crystal & symmetry & system & theory & wavenumber below which vibrational modes carry 50% of the heat current [cm-1] & wavenumber below which vibrational modes carry 90% of the heat current [cm-1] \\
\hline
Lu3(SeO3)4F & P63 & at 300 K & r²SCAN & 32 & 109 \\
tetragonal Ba2S3 & #109 & calculated at 300 K & r2SCAN+rVV10 & 38 & 116 \\
scheelite scandium orthovanadate & - & calculated at 600 K & r²SCAN & 122 & 405 \\
CoGeF6 & R-3 & at 300 K & r2SCAN+U & 64 & 156 \\
orthorhombic FeO8PtSr4 & #65 & calculated at 300 K & r2SCAN+U & 56 & 203 \\
BaGe4O9 & P321 & at 600 K & r²SCAN & 59 & 304 \\
monoclinic potassium hexaiodotechnetate (K2TcI6) & #14 & calculated at 300 K & r2SCAN+rVV10 & 16 & 101 \\
Ba4Mn3ZrO12 & R-3m & at 600 K & r2SCAN+U & 63 & 294 \\
Hg2OCl & C2/c & at 300 K & r²SCAN & 23 & 106 \\
Y3AuO6 & P-1 & at 300 K & r²SCAN & 55 & 178 \\
monoclinic AsO4Zr & #8 & calculated at 300 K & r²SCAN & 59 & 163 \\
HP-clinoenstatite magnesium metasilicate & - & calculated at 300 K & r²SCAN & 115 & 323 \\